Within a collision-limit estimate on PBE0-D3(BJ), the gas-phase reaction ZnMeF → ZnMe + F (remark: not checked against measurements) is found to have an upper-limit estimate of log10(k$_∞$ / s⁻¹) at T = 200 °C of -40.4, an upper-limit estimate of log10(k$_∞$ / s⁻¹) at T = 300 °C of -30.4 and an upper-limit estimate of log10(k$_∞$ / s⁻¹) at T = 400 °C of -23.4.
Within ωB97X-D3(BJ), the gas-phase RuF5···Al(CH3)3 adduct formed prior to ligand exchange to Ru(CH3)F4 and Al(CH3)2F (S = 3/2) is found to have an Al–F separation for the bond created by the reaction of 1.75 Å and an Al-F MBO (bond formed on reaction) of 0.66.
Within r2SCAN+rVV10//rev-vdW-DF2, the reaction SiH3I* → SiH3* + I* on Si-terminated NbSi2(10-12) (remark: not checked against measurements) is found to have a reaction energy with each species adsorbed separately of -1.55 eV.
Within PBEsol + a Boltzmann size-effect model, NbRh (Pmma) ((101) top surface, current along [010], single crystal with fully diffuse surfaces) (remark: not checked against measurements; its bulk resistivity comes from a calculation that missed its lab check; the lattice has imaginary phonons at 295 K in one or more functionals) is found to have a thin-film resistivity at 295 K and 5 nm thickness of 37.1 uOhm cm, a thin-film resistivity at 295 K and 10 nm thickness of 34.2 uOhm cm and a thin-film resistivity at 295 K and 20 nm thickness of 32.7 uOhm cm.
gaseous Ti(C5Me5)H(OMe)2 was studied in PBE0-D3(BJ), where its shortest Ti-C distance, centre to ligand equals 2.336 Å, its longest Ti–C distance from central atom to ligand equals 2.362 Å, its central-atom-to-ligand Ti-H distance equals 1.693 Å, its central-atom-to-ligand Ti-O distance equals 1.788 Å, its q$_{IAO}$ of the central Ti equals 1.23 e and its Bader partial charge on the Ti centre equals 2.02 e.
Within ωB97M-V/SMD//B3LYP-D4, the aqueous cleavage of the Ge-O bond of Ge(OH)2F-OSiH3 (a cluster model of SiGe's oxide) by HF2⁻ (3 further explicit waters, etchant at 1 mol/L, associative path) (remark: this method missed its lab check) is found to have a gas-phase ΔE$_{el}$ part of the activation Gibbs energy at 25 °C of 95.6 kJ mol⁻¹, a continuum solvation term of the activation Gibbs energy ΔG‡ at 25 °C of -58.4 kJ mol⁻¹, a zero-point energy contribution to the Gibbs free energy of activation at 25 °C of -8.1 kJ mol⁻¹, a thermal enthalpy term ΔH‡_therm of the Gibbs energy of activation at 25 °C of -0.7 kJ mol⁻¹ and a −TΔS contribution to ΔG‡ at 25 °C of 2.6 kJ mol⁻¹.
Within DFT-PBEsol, SiC (P63mc) (4H polytype, in shear on (11-22) along [11-2-3], other stresses relaxed) is found to have a true shear stress τ at γ = 21% of 40.6 GPa, a true shear stress τ at γ = 24.5% of 46.3 GPa, a true shear stress τ at γ = 28% of 50.9 GPa, a true shear stress τ at γ = 28.9% of 51.4 GPa, a true shear stress τ at γ = 29.8% of 51.7 GPa and a true shear stress τ at γ = 30.6% of 50.6 GPa.
Within r2SCAN + Boltzmann transport with a constant mean free path, YTe$_3$ (Cmcm) (after r2SCAN structural relaxation, unit cell with a < c < b) (remark: this method missed its lab check; without dispersion, so weakly bound layers or chains may lie too far apart; so anisotropic that a polycrystal's value can lie far from the mean; numerically unsure, as it hardly conducts in one direction) is found to have an ordinary low-field Hall coefficient R$_H$ for B ∥ a at 295 K (negative for electrons) of -1.74 ×10⁻¹⁰ m³/C, a low-field Hall coefficient R$_0$ for H ∥ b at T = 295 K of 0.019 ×10⁻¹⁰ m³/C, a low-field ordinary Hall coefficient R$_H$ at 295 K for B ∥ c of -8.04 ×10⁻¹⁰ m³/C and an ordinary ⟨R$_H$⟩ (295 K, B → 0, orientation average) of -3.25 ×10⁻¹⁰ m³/C.